Simulation summary

half-Heusler TiRhSb in F-43m by the relaxation of a second structure type (r2SCAN) -> E_g(PbFCl-type) − E_g(original phase) at the DFT level -0.94 eV, volume change on transformation to the PbFCl-type structure -6.7 %
AcOF in F-43m, #216 by the relaxation of a second structure type (r2SCAN+rVV10) -> E_g(PbFCl-type) − E_g(original phase) at the DFT level -1.51 eV, volume change on transformation to the PbFCl-type structure -10.3 %